DFT results

When interstitial F in 4H-SiC in P63mc (4H polytype, charge +1) is calculated with DFT-HSE06 (remark: rough, as an atom is too loosely held to be harmonic), the spring constant for stretching between fluorine and the closest carbon atom is 14.1 eV/Å², the spring constant for stretching between fluorine and the closest silicon atom is 10.9 eV/Å², the radial F–C force constant kr (2nd closest neighbouring C atom) is 6.7 eV/Å² and the radial force constant kr between F and each of the 2nd to 3rd closest neighbouring Si atoms is 3.1 eV/Å².